Simulation summary

SrSeF [C2/m] by r2SCAN+U → crystal density 4.69 g/cm^3, formation energy ΔE$_{cp}$ relative to the most competing phases 101 meV per atom, density of states at the Fermi energy 0.14 per eV per atom
Sc$_{2}$CBr [R-3m] by DFT (r2SCAN) → crystal density 4.40 g/cm^3, formation energy ΔE$_{cp}$ relative to the most competing phases 15 meV per atom, cohesive energy (E$_{coh}$) 5.43 eV/atom, density of states at the Fermi energy 0.54 per eV per atom
HfZr3N4 [P3m1] by DFT (r2SCAN) → crystal density 8.67 g/cm^3, formation energy ΔE$_{cp}$ relative to the most competing phases 155 meV per atom, cohesive energy (E$_{coh}$) 7.13 eV/atom, density of states at the Fermi energy 0.20 per eV per atom
scandium niobium selenide ScNbSe$_{2}$ [P6$_{3}$/mmc] by DFT (r2SCAN) → crystal density 6.55 g/cm^3, cohesive energy (E$_{coh}$) 5.07 eV/atom, density of states at the Fermi energy 0.469 per eV per atom
CuBe$_{18}$BSe$_{20}$ [I-42m] by hybrid DFT (HSE06) → crystal density 4.42 g/cm^3, formation energy ΔE$_{cp}$ relative to the most competing phases 8 meV per atom
Mg$_{2}$Zn$_{3}$O$_{8}$H$_{8}$Br$_{4}$Cl$_{2}$ [P-1] by r2SCAN+rVV10 → crystal density 3.38 g/cm^3, formation energy ΔE$_{cp}$ relative to the most competing phases 2 meV per atom, cohesive energy (E$_{coh}$) 3.54 eV/atom
calcium cobalt oxide CaCo$_{5}$O$_{10}$ [C2/c] by r2SCAN+U → crystal density 4.41 g/cm^3, formation energy ΔE$_{cp}$ relative to the most competing phases 74 meV per atom
lithium titanium niobium oxide LiTiNbO$_{5}$ [I4/m], NM calculation by DFT (r2SCAN) → crystal density 3.87 g/cm^3, cohesive energy (E$_{coh}$) 6.26 eV/atom
strontium lanthanum nickel hydride SrLaNiH$_{5}$ [P2$_{1}$/c] by DFT (r2SCAN) → crystal density 4.48 g/cm^3, formation energy ΔE$_{cp}$ relative to the most competing phases 52 meV per atom, cohesive energy (E$_{coh}$) 3.30 eV/atom
Cu$_{2}$ZnGeO$_{4}$ [P2/m] by DFT (r2SCAN) → crystal density 6.20 g/cm^3, formation energy ΔE$_{cp}$ relative to the most competing phases 39 meV per atom, cohesive energy (E$_{coh}$) 4.32 eV/atom
thallium copper sulfide TlCu$_{3}$S$_{2}$ [Pbcn] by DFT (r2SCAN) → crystal density 6.64 g/cm^3, formation energy ΔE$_{cp}$ relative to the most competing phases 39 meV per atom, cohesive energy (E$_{coh}$) 3.54 eV/atom
Tm$_{3}$As$_{2}$S$_{3}$ [Amm2] by r2SCAN+rVV10 → crystal density 7.82 g/cm^3, density of states at the Fermi energy 0.233 per eV per atom